Calculated properties

compound  case  method  remark  result
amorphous SiO2 surface with OH at an areal density of 4.1 nm⁻²  C atom (in a molecule with no bond to the surface; bonded to 3 H and N; one of 2 alike) of intact adsorbed HNMe2, coverage 0.69 × 10¹⁴ cm⁻²  r2SCAN+rVV10  one small patch, and a learned potential made the glass; the surface is metastable, as it has a lower form; at best metastable, as a reacted form is lower  shortest bond length C-H 1.09 Å; longest bond length C-H 1.10 Å; bond length C-N 1.47 Å; height above the adsorbate-free surface's top heavy atom -0.4 Å
surface-hydroxylated (0001) α-Al2O3 (areal density of bridging OH = 15.3 nm⁻²)  C atom (bonded to 3 H and Zn; one of 2 alike) of intact adsorbed ZnMe2, coverage 0.73 × 10¹⁴ cm⁻²  r2SCAN+rVV10  -  shortest bond length C-H 1.09 Å; longest bond length C-H 1.10 Å; bond length C-Zn 1.96 Å; height above the adsorbate-free surface's top heavy atom 2.9 Å